Simulation summary

SevenNet-l3i5 (machine-learned potential) predicts that CsRbLi₂Se₂ (P4mm, tetragonal) has an elastic constant C44 of 10.79 GPa, a Voigt-Reuss-Hill Poisson ratio ν_VRH of 0.241, a longitudinal acoustic velocity (polycrystalline average) of 3.024 km/s, a transverse sound velocity vt of the polycrystalline aggregate of 1.766 km/s and a θD from elastic constants of 190.7 K.
DFT-PBEsol predicts that Ag₂HgGeTe₄ (I4̄, tetragonal) has an elastic constant C44 of 20.51 GPa, a Voigt-Reuss-Hill Poisson ratio ν_VRH of 0.359, a longitudinal acoustic velocity (polycrystalline average) of 3.164 km/s, a transverse sound velocity vt of the polycrystalline aggregate of 1.482 km/s and a θD from elastic constants of 157.7 K.
PET-OMAD-S (machine-learned potential) gives Sc₂ZnAl₃ (P6₃/mmc, hexagonal) an elastic constant C44 of 51.18 GPa, a Voigt-Reuss-Hill Poisson ratio ν_VRH of 0.226, a longitudinal acoustic velocity (polycrystalline average) of 6.441 km/s, a transverse sound velocity vt of the polycrystalline aggregate of 3.833 km/s and a θD from elastic constants of 487.9 K.
SevenNet-l3i5 (machine-learned potential) predicts that TiWRuC (P6̄m2, hexagonal) has an elastic constant C44 of 53.46 GPa, a Voigt-Reuss-Hill Poisson ratio ν_VRH of 0.384, a longitudinal acoustic velocity (polycrystalline average) of 5.666 km/s, a transverse sound velocity vt of the polycrystalline aggregate of 2.462 km/s and a θD from elastic constants of 354.4 K.
DFT-PBEsol predicts that Li₂MgHgAs₂ (P4̄m2, tetragonal) has an elastic constant C44 of 33.59 GPa, a Voigt-Reuss-Hill Poisson ratio ν_VRH of 0.240, a longitudinal acoustic velocity (polycrystalline average) of 4.148 km/s, a transverse sound velocity vt of the polycrystalline aggregate of 2.426 km/s and a θD from elastic constants of 295.4 K.
rVV10 gives HfMo₂O₈ (P3̄m1, trigonal) (remark: doubtful: it relaxed to a cell whose proportions differ from the given one's by over 8%) an elastic constant C44 of -28.93 GPa.
PET-MAD-S 1.6+D3(BJ) (machine-learned potential) predicts that Li₂CaMgBr₆ (R3, rhombohedral) has an elastic constant C44 of 17.01 GPa, a Γ-point frequency of the computational cell's topmost phonon branch of 304.4 cm⁻¹, a Voigt-Reuss-Hill Poisson ratio ν_VRH of 0.241, a longitudinal acoustic velocity (polycrystalline average) of 3.577 km/s, a transverse sound velocity vt of the polycrystalline aggregate of 2.090 km/s and a θD from elastic constants of 235.0 K.
PET-OMAD-S (machine-learned potential) gives Ga₃Al₂P₃Sb₂ (R3m, rhombohedral) an elastic constant C44 of 31.53 GPa, a Voigt-Reuss-Hill Poisson ratio ν_VRH of 0.283, an empirical Vickers hardness estimate of 5.002 GPa, a longitudinal acoustic velocity (polycrystalline average) of 5.067 km/s, a transverse sound velocity vt of the polycrystalline aggregate of 2.789 km/s and a θD from elastic constants of 323.6 K.